We ran ωB97M-V//r2SCAN+rVV10 on the ligand transfer F* + HI → I* + HF, which hands I to a top In atom (originally bonded to 3 O and 3 F) on F-terminated bixbyite In₂O₃(111) (3.4 F nm⁻²) (surface area of 1.78 nm² per cell) (remark: not checked against measurements) and found that its reactant adsorption energy before reaction (negative means binding) is -0.29 eV, its reaction energy from the separated reactants to the separated products is -0.67 eV, its ΔE_rxn (separated reactants → adsorbed products, before desorption) is -1.69 eV and its desorption energy (E_des) of the gas-phase product is 1.02 eV.
When tetrakis(tert-butoxo)hafnium adsorbed on bare ruthenium(0001) (A = 1.57 nm² per cell) is calculated with rev-vdW-DF2//r2SCAN+rVV10 (remark: this method missed its lab check on desorption), the non-dissociative adsorption energy (negative if bound) is -2.10 eV.
We ran r2SCAN+rVV10 on the reaction Mg-O + HF → Mg-F + H-O of one molecule with one Mg-O bond in a-MgSiO₃ (one scissile bond of 2.03 Å picked for a low-energy TS, attacked Mg centre bearing 5 O, departing O bearing 1 Si and 2 Mg at 132° and 134° to the scissile bond) (remark: a learned potential made the glass; the molecule falls apart with no barrier; the attacked bond doesn't fully break) and found that its computed HOMO–LUMO gap of the product cell at Γ is 4.71 eV.
We ran harmonic transition-state theory on r2SCAN+rVV10//rev-vdW-DF2 on the reaction Co(acac)* → Co* + acac* on Co/Si-terminated CoSi(100) (acac: acetylacetonate) (remark: the same calculation in rev-vdW-DF2 missed its lab check on barriers; the energy of spin polarization is rev-vdW-DF2's; the saddle has no imaginary mode on a rigid slab; may be too high, as its change with spin is borrowed; the barrier may be too low, as DFT didn't follow the whole path; a much lower path may exist; the slab's lower magnetic state isn't used) and found that its log10 kf(200 °C) in s⁻¹ is -4.3, its log10 kf(300 °C) in s⁻¹ is -1.0, its log10 kf(400 °C) in s⁻¹ is 1.4 and its log10 kb (s⁻¹ per site, unit coverages) at 300 °C is 4.1.
When the Se + Hg system (two neutral atoms in free space) (energies in the center-of-mass system, classical scattering by the repulsive branch of the lowest state identified) is calculated with scalar-relativistic MP2 (remark: not checked against measurements), the MTCS at 100 eV is 4.94 Å², the MTCS at 300 eV is 3.25 Å², the MTCS at 1000 eV is 1.87 Å² and the MTCS at 3000 eV is 1.02 Å².
We ran r2SCAN+rVV10 on the reaction O-GaMe2* + H → O-GaMe(CH2)* + H2 (hydrogen abstraction by a radical; following O-H* + GaMe3 → O-GaMe2* + CH4; the grafted Ga is bonded to one O and one OH of the surface) on α-cristobalite SiO2(101) with 4.9 single silanols per nm² (1.63 nm² cell) (remark: charges from the smooth valence density) and found that its Bader charge on the reacting C atom in the transition state is -0.44 e.
When the gas-phase dissociative ionization e⁻ + InMe(OMe) → In(OMe) + CH3⁺ + 2 e⁻ is calculated with CCSD(T)//ωB97X-D3(BJ) (remark: not checked against measurements), the thermodynamic threshold energy at 0 K is 10.40 eV.
We ran scalar-relativistic ωB97M-V on an isolated pair of neutral Be and Kr atoms (lowest electronic state found, relative to the separate atoms) (remark: not checked against measurements) and found that its interaction energy at a separation of 0.35 Å is 901.5 eV, its interaction energy at a separation of 0.4 Å is 655.3 eV, its interaction energy at a separation of 0.45 Å is 480.6 eV, its interaction energy at a separation of 0.5 Å is 358.4 eV, its interaction energy at a separation of 0.6 Å is 211.5 eV and its interaction energy at a separation of 0.7 Å is 134.5 eV.
We ran r2SCAN with semicore states on an In atom (bonded to 5 O at 2.11 to 2.23 Å) in amorphous InGaZnO_x (In/Ga/Zn molar ratio 10/1/1) (pristine, quenched model 1) (remark: such values missed their lab check, which had only other elements; a learned potential made the glass) and found that its ¹¹⁵In NQCC (C_Q) is 203 MHz.
When O-deficient site (V_O) with added S close to the a-HfO₂/a-In₂O₃ interface (1.0 Å into the a-HfO₂ from interface 1) is calculated with r2SCAN (remark: one site in one model; a lower structure may be missing; not checked against measurements), the passivation reaction energy (negative if exothermic) exchanging atoms with orthorhombic S8 (Fermi level at mid-gap of amorphous In2O3) is -0.10 eV and the energy of the passivation reaction with H₂S that releases H₂ (negative = exothermic), EF at midgap of amorphous In₂O₃ is 0.18 eV.
When the reaction Ru(dmbd)(CO)3 → Ru(dmbd)(CO)2* + CO* (Ru(dmbd)(CO)3 = tricarbonyl(2,3-dimethylbutadiene)ruthenium) at a full inhibitor layer of trimethoxy(propyl)silane (bound by Si(nPr)(OMe)3 → SiC5H13O2* + CH3O*; 1.7 per nm²) on bare TiN(100) (1.78 nm² cell) is calculated with r2SCAN+rVV10 (remark: an unconfirmed saddle), the Bader charge of the reacting Ti atom at the transition state is 1.84 e, the Bader charge of the reacting Ru atom at the transition state is 0.74 e and the Bader charge of the reacting C atom at the transition state is 1.04 e.
We ran PBEsol ΔSCF on r2SCAN+rVV10 geometries on a surface N atom (bonded to H and Si, and to Si of the adsorbate; donating an H bond to N; level with the adsorbate-free surface's top heavy atom) beside the adsorbed product of the step N-SiCl3* + NH3 → N-SiCl2(NH2)* + HCl (earlier: SiCl4 binds at N-H and loses Cl as HCl) on (0001) face of beta-Si₃N₄ bearing 6.0 NH₂ and 6.0 NH species per square nanometre (coverage 0.67 × 10¹⁴ cm⁻²) (remark: its lab check passed, but had no case like this; the product may have lower forms) and found that its BE(N 1s) relative to E_vac of the surface prior to adsorption (single-line experimental calibration) is 401.55 eV and its N 1s chemical shift referenced to the substrate's own N 1s line is 0.99 eV.
When the gas-phase dissociation Mo(NtBu)2(NH2)2⁺ → Mo(NtBu)(NH2)2⁺ + NtBu is calculated with ωB97M-V//ωB97X-D3(BJ) (remark: not checked against measurements), the dissociation energy at 0 K is 3.39 eV.
We ran LC-ωPBE-D3(BJ)/SMD//B3LYP-D4 with no outer waters and a literature proton hydration energy on the ionization of [Rh(OH)₃(H₂O)₃] in water to its conjugate base [Rh(OH)₄(H₂O)₂]⁻ and H⁺ (remark: the same calculation in ωB97M-V/SMD missed its lab check; the method's mean absolute error on like measurements is 4.1 log units) and found that its acidity constant pK_a at 25 °C is 12.6.
When the reaction Mo((CH3)3CN)2Cl* → Mo((CH3)3CN)2* + Cl* on Mo(110) is calculated with r2SCAN+rVV10//rev-vdW-DF2 (remark: this method puts whole depositions too far uphill; a ligand is bound by another atom than usual), the energy of reaction with all species adsorbed separately is -1.19 eV.
When an O atom (bonded to 2 In and 1 Ga; 2.96 Å from the defect) at an O vacancy (charge +2; the missing O was bonded to 2 In and 1 Zn; nearest metals In at 2.5 Å, Zn at 2.6 Å, In at 2.7 Å, Ga at 3.3 Å and Ga at 3.6 Å) in amorphous InGaZnO4 of low density (4.75 g/cm³) is calculated with HSE06 on r2SCAN geometries (remark: such values missed their lab check; a learned potential made the glass; the structure isn't a minimum in HSE06; includes a lasting rearrangement of the glass), the ¹⁷O quadrupolar coupling constant C_Q is 5.30 MHz.
We ran r2SCAN with HSE06 band edges on interstitial C in ScAl7N8 [Cm] (an ordered alloy) (remark: a lower state may be missing; the host's gap may be too narrow) and found that its charge-state transition level (-/2-) referenced to the VBM is 4.15 eV and its charge-state transition level (-/2-) under the CBM is 1.19 eV.
When the initial uptake of bis(ethylcyclopentadienyl)ruthenium after the inhibitor aniline (100 Pa; a layer with a one-molecule gap in each cell wherever it stays) on clean Mo(110) vs. SiOCH modelled as methylated a-SiO₂ with 2.8 Si-CH₃/nm² and 1.4 OH/nm² (precursor partial pressure 10 Pa) is calculated with transition-state theory on r2SCAN+rVV10 (no better than guessing on published processes) (remark: this method missed its lab check on sticking probabilities; first steps on ideal surfaces, not a film's selectivity; one patch of a glass that a learned potential made; the limits are for a further step that takes 1 s or no time; the slab may have a lower form; this approach missed its lab check on selectivity; uptake on SiOCH is rough), the lower bound on log10(r_uptake on Mo(110) / r_uptake on SiOCH) at 150 °C is 18.8 and the orders of magnitude by which uptake on Mo(110) is faster than on SiOCH at 150 °C, upper limit is 22.8.
When SiClI₃* → SiI₃* + Cl* on the Si-terminated NbSi₂(101̄2) surface is calculated with harmonic transition-state theory on optB88-vdW//rev-vdW-DF2 (remark: the same calculation in rev-vdW-DF2 missed its lab check on barriers; the path may rise further; only an estimate, as no saddle converged), the log10 kf(200 °C) in s⁻¹ is 10.8, the log10 kf(300 °C) in s⁻¹ is 11.1, the log10 kf(400 °C) in s⁻¹ is 11.3, the log10 kb (s⁻¹ per site, unit coverages) at 300 °C is -0.8 and the log10 of the reactive sticking coefficient at 300 °C is 0.0.
We ran r2SCAN-D4//ωB97X-D3(BJ) on the capture of a free electron by vapor-phase AlH₂(SiH₃) with dissociation to AlH₂⁻ + SiH₃ (remark: not checked against measurements) and found that its thermodynamic threshold energy at 0 K is 1.81 eV.
We ran r2SCAN+rVV10 on a freestanding (101)-oriented ZrO₂ thin film 8 cation layers thick, cut from the ferroelectric orthorhombic Pca2_1 phase (polarization along c, per 37 Å² cell: 4 H₂O on each side, 1 H⁺ removed from the positive side and added to the negative side) (remark: not checked against measurements) and found that its mean cation q_Bader (cation layer 1 from the +P face) is 2.69 e, its mean cation q_Bader (cation layer 2 from the +P face) is 2.67 e, its mean cation q_Bader (cation layer 3 from the +P face) is 2.68 e, its mean cation q_Bader (cation layer 4 from the +P face) is 2.68 e, its mean cation q_Bader (cation layer 5 from the +P face) is 2.68 e and its mean cation q_Bader (cation layer 6 from the +P face) is 2.68 e.
When a B atom (in B2H6; bonded to 4 H) of reacted B2H6 (rearranged) on hydroxylated m-HfO₂(1̄11) with terminal and bridging OH coverages of 2.3 and 2.3 nm⁻² (coverage 0.76 × 10¹⁴ cm⁻²) is calculated with HSE06 ΔSCF on r2SCAN+rVV10 geometries (remark: not checked against measurements; other products may be lower), the B 1s XPS chemical shift referenced to the B atom bonded to B and 4 H in the free B₂H₆ molecule is -2.92 eV.
We ran r2SCAN+rVV10//rev-vdW-DF2 on the reaction of 2 PtCl₂(CO)₂(g) with 8 SiHCl₃(g) to give Pt₂Si(s), 7 SiCl₄(g), 4 CO(g) and 4 H₂(g) (remark: this method missed its lab check, putting depositions too far uphill) and found that its ΔE_elec of reaction is -3.05 eV, its reaction free energy ΔG(T = 200 °C, pi = 1 bar for each gas) is -5.69 eV, its reaction free energy ΔG(T = 300 °C, pi = 1 bar for each gas) is -6.16 eV and its reaction free energy ΔG(T = 400 °C, pi = 1 bar for each gas) is -6.63 eV.
When a Ga atom (bonded to 4 O at 1.82 to 1.90 Å) (the 3rd highest in coupling of 3 such) in amorphous In-Ga-Zn oxide (In:Ga:Zn = 1:4:1) (defect-free, quenched sample 1) is calculated with HSE06 on r2SCAN geometries (remark: such values missed their lab check; a learned potential made the glass), the ⁷¹Ga C_Q is -18.1 MHz.